According to PBEsol, WC-type RuB (+2% biaxial (101̄0) strain at constant perpendicular cell length) has a wavenumber of the lowest-lying optical phonon at the Brillouin zone centre (negative if imaginary) of 503.2 cm⁻¹.
At the PET-OMat-S (machine-learned potential) level, Nb₃Pd₂ (I4/mmm) ((001) biaxial strain, ε = +3%) shows a wavenumber of the lowest-lying optical phonon at the Brillouin zone centre (negative if imaginary) of 60.83 cm⁻¹.
At the PBEsol level, Rb₂OsO₂F₄ (C2/m) ([010]–[100] shear strain: +2.25%) shows a wavenumber of the lowest-lying optical phonon at the Brillouin zone centre (negative if imaginary) of 62.55 cm⁻¹.
At the HSE06 level, Ti₂PtPdGa₂ (P6̄m2) shows a wavenumber of the lowest-lying optical phonon at the Brillouin zone centre (negative if imaginary) of 81.65 cm⁻¹.
According to HSE06, Pd7Ga (Fm-3m) has a wavenumber of the lowest-lying optical phonon at the Brillouin zone centre (negative if imaginary) of 52.15 cm⁻¹.
According to r2SCAN, ZrSn₂N₄ (R3m) has a wavenumber of the lowest-lying optical phonon at the Brillouin zone centre (negative if imaginary) of 90.89 cm⁻¹, a Tr(κ_L)/3 at room temperature of 20.01 W/m-K, a κ_ph(300 K) perpendicular to the c axis of 20.05 W/m-K, a phonon thermal conductivity along the c-axis at room temperature of 19.91 W/m-K and an isotopically pure lattice thermal conductivity κ_pure at room temperature, averaged over x, y and z of 20.49 W/m-K.
According to BEEF-vdW, PtAlO₂ (R3̄m) has a wavenumber of the lowest-lying optical phonon at the Brillouin zone centre (negative if imaginary) of 168.8 cm⁻¹.
According to r2SCAN+D3(BJ)-ATM, Li₅PS (P4/mmm) (+1.6% uniaxial deformation along [001], cell otherwise fixed) has a wavenumber of the lowest-lying optical phonon at the Brillouin zone centre (negative if imaginary) of 171.0 cm⁻¹, a one-third of the trace of the high-frequency dielectric tensor of 5.189, an orientationally averaged refractive index in the long-wavelength limit of 2.278 and a signed birefringence (n_ε − n_ω) of -0.010.